First-principles data

When an N vacancy near the interface of Si3N4 on the polar faces of Al0.25Ga0.75N (0.8 Å into the Al0.25Ga0.75N from interface 2, the N face, (000-1), of Al0.25Ga0.75N against Si3N4, at a site bonded to 3 Ga + 1 Si) is calculated with HISS (remark: one site in one model; a metastable level in HSE06; the same calculation in HSE06 missed its lab check), the trap energy E_T − E_V for the +3/+2 transition, with respect to the Al0.25Ga0.75N valence band is 1.40 eV and the trap energy E_T − E_V for the +2/+1 transition, with respect to the Al0.25Ga0.75N valence band is 0.88 eV.
When nitrogen vacancy (V_N) in the vicinity of the Al2O3/Al0.25Ga0.75N(0001) interface (Al0.25Ga0.75N side of interface 1, 1.5 Å in, Ga face (0001) against Al2O3, bonded to 1 Al + 3 Ga) is calculated with r2SCAN (remark: one site in one model; a metastable level in HSE06; the same calculation in HSE06 missed its lab check), the trap energy E_T − E_V for the 0/-1 transition, with respect to the Al0.25Ga0.75N valence band is 2.77 eV.